With PBEsol ΔSCF on r2SCAN+rVV10 geometries, we obtain for a surface Ti atom (bonded to 8 Si, and to Cl and Al of the adsorbate; 0.1 Å above the adsorbate-free surface's top heavy atom) beside reacted AlCl3 (inserted into a surface bond) on bare C54-TiSi2(001) (coverage 0.64 per nm²) (remark: its lab check passed, but had no case like this; the thin slab distorts; the surface is metastable, as it has a lower form; its calibration, in a metal, may not carry over; other products may be lower) a binding energy of the Ti 2p3/2 photoemission line (zero at the Fermi level, calibrated using one measured line) of 454.09 eV.
With PBEsol ΔSCF on r2SCAN+rVV10 geometries, we obtain for a surface Ti atom (bonded to 3 O, and to 3 F and Mo of the adsorbate; 1.0 Å above the adsorbate-free surface's top heavy atom) beside intact adsorbed MoF6 on TiN(111) slab capped by a complete O plane in place of the next N plane, with one O–H bond per three capping O atoms (adsorption density 1.08 nm⁻²) (remark: its lab check passed, but had no case like this; an idealized termination; may be in another magnetic state; its calibration, in a metal, may not carry over; a bond of the surface opens) a binding energy of the Ti 2p3/2 photoemission line (zero at the Fermi level, calibrated using one measured line) of 455.13 eV.